DFT results

compound & symmetry & case & method & remark & result & experimental value \\
\hline
Ba2PdAu3Zn4 & P-4m2 & neutral Au-on-Zn antisite (site 3 of 3), 30-atom cell, from the pure elements & HSE06 & doubtful: it includes the strain energy of another functional's geometry & formation energy 0.1 eV & - \\
ScPtZn & P$\bar{6}$2m & - & r²SCAN & - & elastic constant C33 135.0 GPa; elastic constant C44 39.28 GPa; Poisson's ratio (Hill average) 0.395; longitudinal speed of sound in a polycrystal 4.139 km/s; transverse speed of sound in a polycrystal 1.723 km/s; elastic Debye temperature 224.5 K & - \\
Ta$_3$Nb$_2$TiC$_6$ & P1 & - & HISS & - & density of states within about 0.4 eV of the Fermi level 0.257 states/eV per atom & - \\
CuTeSeCl & P2$_1$/c & - & r2SCAN+D3(BJ) & - & hole mass (harmonic mean over directions) 2.482 m_e & - \\
SrCa4Mg & P4/mmm & (110) surface, 8.5 Å film & r2SCAN+SOC & - & work function 2.8 eV & - \\
CoPt$_2$ (110) & I4/mmm & d$_{slab}$ = 3.8 Å & GGA-PBEsol & - & net magnetic moment 1.0 μB/atom & - \\
Ba$_8$AuAg$_3$ & R$\bar{3}$m & - & r2SCAN+D4+SOC & - & density of states within about 0.4 eV of the Fermi level 1.032 states/eV per atom & - \\
La$_8$FeGa$_2$ & P$\bar{1}$ & point defect Ba$_{La}$ (next to 4 Ga and 10 La), site fraction 1/24 & TM & - & density of states within about 0.4 eV of the Fermi level 0.995 states/eV per atom & - \\
rock salt SrS (001) & - & d$_{slab}$ = 9.0 Å & GGA-PBEsol & - & calculated smallest direct gap 2.442 eV & bulk SrS (NaCl structure, Fm-3m): smallest direct gap = 4.83 eV (2 K, at X) \\
Mg$_5$InGa$_2$ & C222 & - & MACE-MPA-0 (machine-learned potential) & - & volume 22 Å³/atom & - \\
La2PtSe & P63/mmc & (11-20) surface, 4.1 Å film & GGA-PBEsol & - & surface energy 0.9 J/m2 & - \\
LaZn4 & Cmcm & (100) surface, 6.2 Å film & r2SCAN+SOC & doubtful & density of states within about 0.2 eV of the Fermi level 0.685 states/eV per atom & - \\
Y$_3$Se$_2$ & R$\bar{3}$c & - & rMS-RPBEl & doubtful: it includes the strain energy of another functional's geometry & formation energy -1.3 eV/atom & - \\
BaLaAlS$_4$ & P2$_1$/m & point defect Si$_{Al}$, site fraction 1/4 & GGA-PBEsol & - & calculated widest gap near the Fermi level 1.524 eV; calculated gap between filled and empty levels 0.000 eV & - \\
NiCu8 & I4/mmm & - & HSE06 & - & calculated band gap 0.0 eV & - \\
ordered HgS$_{0.5}$Se$_{0.5}$ (110) & I$\bar{4}$2d & d$_{slab}$ = 12.7 Å & PBEsol+D3(BJ) & - & electron affinity 5.0 eV & - \\
CoMoP2 & P63/mmc & (11-20) surface, 8.2 Å film & PBEsol+DMFT & - & largest lasting moment of a d shell in the paramagnet 0.384 μB; largest instantaneous moment of a d shell 1.838 μB; mass enhancement of the quasiparticles 1.258 & - \\
Cs$_3$PtO$_4$ & I4/mmm & point defect Se$_{O}$, site fraction 1/16 & r²SCAN & - & lattice constant a 6.990 Å; lattice constant c 7.979 Å; mean distance from the doped site to its nearest neighbour 2.500 Å; change in volume per atom 7.479 % & - \\
BaGeP2 & I-42d & (110) surface, 20.3 Å film & LDA & - & calculated band gap 0.6 eV & - \\
CoIn$_2$ (010) & Fddd & d$_{slab}$ = 9.4 Å & HSEsol & - & calculated band gap 0.0 eV & - \\
ordered Ta$_3$Te$_{1.5}$S$_{0.5}$ & Amm2 & - & r2SCAN+D3(BJ) & - & volume 21 Å³/atom & - \\
Ta$_2$Nb$_3$CN$_4$ & P$\bar{6}$m2 & point defect Zr$_{Nb}$ (site 2 of 2), site fraction 1/12 & HSE06 & - & substitution energy 0.1 eV & - \\
ordered Sr$_{0.5}$Ca$_{0.5}$ZnSi (11$\bar{2}$0) & P$\bar{3}$m1 & d$_{slab}$ = 4.2 Å & r²SCAN & - & surface energy 1.0 J/m2 & - \\
Ga$_6$P$_5$As & P31m & - & GLLB-SC & - & mean electron effective mass 0.18 m_e & - \\
W$_2$Mo$_5$ (001) & I4/mmm & d$_{slab}$ = 11.0 Å & GGA-PBEsol & - & work function 4.0 eV & - \\
TaRh$_2$Ni & P4/mmm & neutral point defect Rh$_{Ta}$, 32-atom supercell & r2SCAN+rVV10 & - & density of states within about 0.4 eV of the Fermi level 0.604 states/eV per atom; spin polarisation near the Fermi level -35.98 %; net spin moment of the cell 8.982 μB; largest spin moment on one atom 1.298 μB & - \\
CsNaPH & P3m1 & point defect Ge$_{P}$, 11.1% Ge doping & r²SCAN & - & net spin moment of the cell 1 μB; largest spin moment on one atom 0.060 μB & - \\
TaPt$_3$Ni & C2/c & - & SevenNet-0 (machine-learned potential) & - & volume 15 Å³/atom & - \\
TiCu3 & P63/mmc & (0001) surface, 8.3 Å film & v2-sregTM & - & density of states within about 0.2 eV of the Fermi level 1.149 states/eV per atom & - \\
Pd$_{12}$AgSn$_3$ & P4/mmm & point defect Sb$_{Sn}$ (site 1 of 2), site fraction 1/6 & GGA-PBEsol & - & substitution energy 0.4 eV & - \\
ordered MoGe$_{0.75}$Si$_{1.25}$ & P4mm & - & HSE06 & - & density of states within about 0.4 eV of the Fermi level 0.071 states/eV per atom & - \\
ordered MoP$_{1.5}$As$_{0.5}$ & Cm & - & LDA & - & density of states within about 0.2 eV of the Fermi level 0.174 states/eV per atom & - \\